Calculated properties

[optB86b-vdW on r2SCAN geometries] ZrSi2 [Cmcm], Co diffusion via vacancies, on Zr's site, paired with a vacancy of Zr, axes c < a < b, rich limits set by the pure elements or spontaneous vacancies, ignoring other compounds (remark: the same calculation in r2SCAN missed its lab check; diffusion in real samples may be far faster): activation energy for diffusion including vacancy formation in the zirconium-rich limit = 6.37 eV, activation energy for diffusion including vacancy formation in the silicon-rich limit = 4.36 eV
[ωB97M-V/SMD//B3LYP-D4] the aqueous cleavage of the Sn-O bond of SnF3-OSi(OH)3 (a cluster model of a silicate of Sn) by HF, 3 further explicit waters, etchant at 1 mol/L, a path on which the metal first binds the new group (remark: this method missed its lab check; includes the metal's uptake of water; the metal may hold too few waters; forms with a further bridge, which can be much lower, were left out): Gibbs free energy of the reactant complex relative to the separated reactants at 25 °C = -106.2 kJ mol⁻¹, free energy of the Sn–F bond-forming transition state TS1 relative to the isolated reactants at 25 °C = -63.9 kJ mol⁻¹, Gibbs free energy of the first intermediate (bond intact, new non-water ligand on the metal) relative to the separated reactants at 25 °C = -121.6 kJ mol⁻¹, Gibbs free energy change from the isolated reactants to the second transition state (hydrogen transfer) at 25 °C = -116.4 kJ mol⁻¹, G_rel of intermediate 2 after coordination of a new non-water ligand to the metal and before bond cleavage (25 °C, reference: separated reactants) = -126.3 kJ mol⁻¹, ΔG(TS3, Sn–O cleavage) vs. separated reactants at 25 °C = -75.5 kJ mol⁻¹
[r2SCAN on HSE06 geometries] beta-Ga2O3 [C2/m], C on O's site next to Mg on Ga's site, charge 0, spin 1/2, on the O site with 3 Ga at a mean 1.91 Å and the Ga site with 6 O at a mean 2.00 Å, about C1 symmetry, nucleus: C with 1 O at 1.42 Å and 2 Ga at 1.93 to 2.02 Å, part of the defect and with the most spin (remark: in a test radical the isotropic part was over 25% off the all-electron value): ¹³C Fermi contact term a = 164 MHz, anisotropic ¹³C HFC A_aniso (A∥ = A_iso + 2A_aniso) = 69.0 MHz
[HSE06 ΔSCF on r2SCAN+rVV10 geometries] hydroxylated anatase TiO2(001) surface (4.7 terminal OH/nm²), Si atom (in C4H13N2Si; bonded to H and 2 N, and to O of the surface) of the adsorbed product of the step O-H* + SiH(NMe2)3 → O-SiH(NMe2)2* + HNMe2, coverage 0.78 per nm² (remark: not checked against measurements; the real surface's full reconstruction is left out; the product may have lower forms): Si 2p3/2 core-level shift relative to Si bonded to H and 3 N in gas-phase SiH(NMe2)3 = 0.69 eV
[HSE06 on r2SCAN+rVV10 geometries] polar orthorhombic (Pca21) HfO2 with Sr on 3.12% of the cation sites and Mo on 3.12% of the cation sites, stress-free, one quasi-random Hf30SrMoO64 cell (remark: not checked against measurements): calculated electronic band gap (counting any defect levels) = 2.99 eV
[PBEsol on HSE06 geometries] monoclinic ZrO2 [P21/c], Al on Zr's site next to Ta on Zr's site, charge -1, spin 1/2, about C1 symmetry, nucleus: Ta with 7 O at 2.02 to 2.23 Å, part of the defect and with the most spin (remark: transition-metal guests' couplings missed their lab check; much of the isotropic part may be the PAW potential's error; the PAW potential made test molecules' isotropic parts too large; the orbital term is left out, and may be large; the isotropic part lacks core polarization): ¹⁸¹Ta isotropic hyperfine constant a = -209 MHz
[HSE06-D3(BJ)//r2SCAN+rVV10] Si0.5Ge0.5(100)-2×1 with one F saturating the dangling bond of each dimer atom, etch step (*Ge)(*Si)(*SiF)GeF + F2(g) → (*Ge)(*SiF)GeF2 + *SiF (F2 breaking the Ge-Si back bond), at the Ge that starts bonded to F at 1.75, Si at 2.40, Si at 2.47 and Ge at 2.44 Å, whose 2.40 Å bond breaks, 1.22 nm² cell (remark: its k-points omit Γ, so the gap may be too wide; one random arrangement of the alloy): calculated pre-reaction bandgap of the thin slab with surface states = 1.82 eV, slab HOMO energy vs. vacuum before the reaction step = -7.38 eV, E_LUMO − E_vac of the slab before reaction = -5.55 eV, calculated electronic gap of the thin product slab (surface states included, no gas-phase products present) = 1.97 eV, vacuum-referenced energy of the slab's highest occupied state after reaction and desorption of any volatile product = -7.58 eV, lowest unoccupied eigenvalue of the reacted slab, referenced to the vacuum level, with no gas-phase products present = -5.62 eV
[a mean-field microkinetic model on optB88-vdW//rev-vdW-DF2 (worse than guessing on published processes)] AB thermal ALD cycle for Cu on Cu(111) with A = Cu(P(CH3)3)(acac) and B = SiH(CH3)3, doses: 10 Pa for 2 s then 100 Pa for 10 s, with 5 s purges, acac: acetylacetonate (remark: this model missed its lab check; the model has no sink for the precursor's carbon, so any that stays limits growth; unlimited, CVD-like growth from an endless supply of gas, with solid C favoured): net growth per cycle (GPC) of Cu at 200 °C = 8100 atoms/nm²
[r²SCAN] ordered Hf0.5Zr0.5O2 [Pc], Ta–vacancy defect pair (Ta_Hf–V_Hf), polar orthorhombic phase, Hf and Zr in alternate (001) planes, charge -3 (remark: such values missed their lab check, which had only other elements): Zr 3d binding energy shift relative to defect-free bulk in the initial-state approximation (single atom 2.9 Å from the defect centre) = -0.58 eV, Zr 3d binding energy shift relative to defect-free bulk in the initial-state approximation (single atom 3.2 Å from the defect centre) = -0.48 eV, Hf 4f binding energy shift relative to defect-free bulk in the initial-state approximation (single atom 4.1 Å from the defect centre) = -0.63 eV, Zr 3d binding energy shift relative to defect-free bulk in the initial-state approximation (single atom 4.8 Å from the defect centre) = -0.72 eV
[ωB97M-V/SMD//B3LYP-D4] TS1 for cleavage of the Si–N bond of Si(OH)3–NHSiH3 (silicon nitride cluster model) by aqueous HF, 2 further explicit waters, etchant at 1 mol/L, associative path; at this point: Si-F forms: Si(central)–N(leaving) Wiberg index = 0.53, q_IAO(central Si) = 1.90 e, q_IAO(leaving N) = -0.94 e, WBI(Si–F, forming) = 0.12
[r2SCAN+rVV10] polar orthorhombic (Pca21) ZrO2 with Sn on 6.25% of the cation sites, (111) film at +2% biaxial strain, one quasi-random Zr30Sn2O64 cell: average dynamical charge of Sn, Born (transverse) = 4.52 e, average dynamical charge of Zr, Born (transverse) = 5.36 e, average dynamical charge of O, Born (transverse) = -2.65 e
[r2SCAN on r2SCAN+rVV10 geometries] GaAs(110) (clean surface), surface Ga atom (bonded to 3 As, and to Cl of the adsorbate; 0.4 Å below the adsorbate-free surface's top heavy atom) beside intact adsorbed AlMe2Cl, coverage 0.74 per nm²: ground-state QTAIM charge of Ga = 0.80 e, Bader atomic charge q(Ga) in the core-hole final state, hole charge counted = 0.76 e
[r2SCAN+rVV10//rev-vdW-DF2] the reaction SiH2Cl2* → SiH2Cl* + Cl* on Si-terminated TaSi2(10-12) precovered with 9.2 Cl per nm², 1.53 nm² cell (remark: the same calculation in rev-vdW-DF2 missed its lab check on clean surfaces' barriers; the layer has a lower arrangement that the search missed; the surface itself rearranges; counts from the reactant's rearranged layer; the top may be too high, as its layer is in a higher form than the reactant's; may include a further rebuilding of the surface; the layer is metastable; only an estimate, as no saddle converged; it binds differently on the clean surface): change in apparent activation energy relative to the clean surface, both measured from the gas phase = 3.33 eV
[r²SCAN] Si, Si interstitial (Si_i), net spin 1 μB at charge +1 and 0 μB at charge 0, in a metastable form at charge +1 (remark: one charge is never the lowest (negative U); this method missed its lab check): (+/0) defect level above the top of the valence band = 0.51 eV, (+/0) defect level below the bottom of the conduction band = 0.26 eV
[HSE06] ZnO, In–vacancy defect pair (In_Zn–V_Zn), in its lowest form at each charge (remark: not checked against measurements): relaxation volume ΔV_rel of the 0 charge state = 7.8 Å³, slope of the defect formation energy versus biaxial strain in the (001) plane (tensile positive) for charge state 0 = -133 meV/%, strain sensitivity of the defect formation energy under [100] uniaxial tensile stress, signed minimum over orientations (q = 0) = -41 meV/%, rate of change of the formation energy with uniaxial-stress tensile strain along [100], q = 0, highest value over orientations = -34 meV/%
[HSE06 on r2SCAN geometries] amorphous 3:1:1 indium-gallium-zinc oxide, O atom (bonded to 3 In and 1 Zn; 3.35 Å from the defect) at an O vacancy (charge 0; the missing O was bonded to 4 In; nearest metals In at 1.8 Å, In at 1.9 Å, In at 2.3 Å, In at 2.8 Å and Zn at 3.8 Å) (remark: such values missed their lab check; a learned potential made the glass; the structure isn't a minimum in HSE06; includes a lasting rearrangement of the glass): ¹⁷O quadrupole coupling C_Q (eQV_zz/h) = -2.09 MHz
[r²SCAN] amorphous 2:3:1 indium-gallium-zinc oxide, Ga atom (bonded to 4 O; 2.55 Å from the defect) at interstitial H (charge -1; as a hydroxyl; nearest metals Zn at 2.3 Å, Zn at 2.4 Å, Ga at 2.5 Å, Ga at 2.6 Å and Zn at 2.7 Å) (remark: such values missed their lab check; a learned potential made the glass; metals trap two of the electrons, and in HSE06 such forms are almost never as stable as charge +1; the sign means little, as η is near 1): ⁷¹Ga QCC (C_Q) = 21.3 MHz, quadrupole asymmetry parameter η = 0.93
[r2SCAN+rVV10] layered hexagonal GaN co-doped with 16.7 cat% Zn and 16.7 cat% Zr, held flat, clamped to the wurtzite phase's (0001) plane at +2% biaxial strain, one quasi-random Ga32Zn8Zr8N48 cell: CN_eff(N) = 3.4, average bond length of N = 1.946 Å
[HSE06] wurtzite CdSe [P63mc], Pt at an interstitial site (Pt_i) (remark: a lower state may be missing; a further charge may be stable; this method missed its lab check): most positive stable charge state = 2 e, q_min (lowest stable charge state) = 0.00 e
[r2SCAN with semicore states] amorphous oxide of Ga and Zn in the atomic ratio 2:1, Ga atom (bonded to 4 O at 1.80 to 1.87 Å), defect-free, quenched sample 4 (remark: such values missed their lab check; a learned potential made the glass): ⁷¹Ga QCC (C_Q) = 14.3 MHz
[LAK on r2SCAN geometries] amorphous Ga-Zn oxide (Ga:Zn = 1:2), O atom (bonded to 1 Ga and 2 Zn; 3.07 Å from the defect) at interstitial H (charge -1; as H on metal; nearest metals Ga at 1.6 Å, Zn at 2.9 Å, Zn at 3.1 Å, Ga at 3.2 Å and Zn at 3.4 Å) (remark: such values missed their lab check; a learned potential made the glass; usually not the lowest form at this charge): ¹⁷O quadrupole coupling C_Q (eQV_zz/h) = 3.99 MHz
[r2SCAN on r2SCAN+rVV10 geometries] hydroxylated m-HfO2(-111) slab with 2.3 singly coordinated and 2.3 bridge-bonded OH groups per nm² of surface, Co atom (in C2CoNO3; bonded to N and 2 C, and to O of the surface) of the adsorbed product of the step Co(CO)3(NO) → Co(CO)2(NO)* + CO, coverage 0.76 per nm² (remark: the product may have lower forms; less sure, as electrons probably drifted into a level that the hole pulls down): Bader atomic charge q(Co) in the core-hole final state, hole charge counted = 0.61 e, adsorbate Bader electron gain in the core-hole state (overstates charge transfer) = 0.22
[transition-state theory on r2SCAN+rVV10] amorphous Al2SiO5, reaction Si-O + H2 → Si-H + H-O of one molecule with one Si-O bond, at one 1.61 Å bond picked for a low product, with the attacked Si bonded to 4 O, and the leaving O to 1 Si and 1 Al at an angle of 113° to the bond (remark: not checked against measurements; a learned potential made the glass; other bonds change too; may be several orders of magnitude too high; the search is unsure in glasses with a metal; the highest of 2 saddles; no tunnelling or back reaction): intrinsic rate constant at 25 °C with the molecule in place at the bond (log10 of the value in s⁻¹) = -18.5, log10(r/s⁻¹) for the per-bond rate r at 25 °C and an equilibrium gas pressure of 1 bar = -22.0
[ωB97M-V//ωB97X-D3(BJ)] reactant complex (RC) for the insertion reaction AlH(CH3)2 + GeH2 → AlH(GeH2CH3)(CH3) in the gas phase, singlet (remark: not checked against measurements): H_rel (298 K, separated reactants as zero) = -161.7 kJ mol⁻¹